Calculated properties

[r2SCAN meta-GGA] Rh3F4 (P3) (remark: the magnetic order is undecided): maximum on-site magnetic moment = 0.42 μB, saturation magnetic polarisation J_s = 0.03 T, Fermi-level spin polarization magnitude = 2 %
[r2SCAN+U] Sc2MnNiO6 (P21/c): maximum on-site magnetic moment = 2.65 μB, saturation magnetic polarisation J_s = 0.59 T, energy by which FM order is favored over the best competing order = 1 meV per magnetic atom